Simulation summary

## ordered PbSe0.5Te0.5 (100) [P4/nmm], 8.9 Å thick
DFT (LDA) results
electron affinity χ: 3.86 eV

## P2Sr3 (10-10) [P-3m1], 13.2 Å thick
DFT (PBEsol) results
surface energy: 1.09 J m-2

## Hg3S2Se2Zn [Cmm2], gold replacing zinc (AuZn), 1 out of 4
r2SCAN+D3(BJ)-ATM+SOC results
remark: doubtful: it includes the strain energy of another functional's geometry
energy of substitution: 2.40 eV

## V6RhSi [Pm-3], Ga substituting for Si, 1 in 4
MS0 results
density of states N(E) averaged over approximately EF ± 0.4 eV: 0.989 states/eV per atom

## IrLa8Pt2Ru [P2/m], silver replacing platinum (AgPt), 1 out of 8
DFT (PBEsol) results
a: 6.686 Å
cell parameter along the b axis: 8.487 Å
c-axis length: 6.831 Å
mean dopant–neighbour distance over the 6 closest atoms: 3.053 Å
atomic volume change ΔΩ/Ω0: 0.087 %

## MnSiSr (100) [P4/nmm], 5.9 Å thick
PBEsol+DMFT results
largest long-lived d-shell local moment in the paramagnetic state: 2.416 μB
largest instantaneous d-electron local moment: 2.861 μB

## WRuB4 [P-6m2], (11-20) surface, 8.7 Å film
PBEsol+DMFT results
largest long-lived d-shell local moment in the paramagnetic state: 0.082 μB
largest instantaneous d-electron local moment: 1.537 μB
quasiparticle mass enhancement: 1.052

## ScPd5Ag2, (100) film, about 8 Å thick ({110} on the underlying tetragonal axes), with Au for the outermost Ag
hybrid DFT (HSE06) results
E_vac − EF: 4.68 eV

## CSScY [R3m], silicon replacing carbon (SiC), 1 out of 13
DFT (PBEsol) results
density of states N(E) averaged over approximately EF ± 0.4 eV: 0.174 states/eV per atom

## Al6P2As3Sb [P3m1], Sn substituting for As (site 3 of 3), 1 in 9
DFT (r2SCAN) results
a: 4.019 Å
c-axis length: 20.08 Å
mean dopant–neighbour distance over the 4 closest atoms: 2.600 Å
atomic volume change ΔΩ/Ω0: 1.401 %

## F6FeNb [Fm-3m], neutral iron vacancy defect (VFe), simulation box of 32 atoms
DFT (r2SCAN) results
remark: doubtful: the run may have ended in a false, metastable or unconverged electronic or spin state
density of states N(E) averaged over approximately EF ± 0.4 eV: 0.335 states/eV per atom
spin polarization near the Fermi level: -99.98 %

## Co3SiU2 [P63/mmc], nickel replacing cobalt (NiCo), 16.7% Ni substitution
DFT (PBEsol) results
density of states N(E) averaged over approximately EF ± 0.4 eV: 1.611 states/eV per atom
spin polarization near the Fermi level: 2.52 %